Simulation summary

formula; system; method; remark; mean ICOHP of the intact back bonds to Au before the modification (surface Au bonded to 1 O of the added atoms) [eV]; mean ICOHP of the intact back bonds to Au after the modification (surface Au bonded to 1 O of the added atoms) [eV]
O-covered Au(111) at a coverage of 3.4 O atoms/nm², starting from the clean surface; 0.87 nm² cell; r2SCAN+rVV10; "a rebuilt layer, which a real surface needn't reach; from a provisional projection"; -0.68; -0.62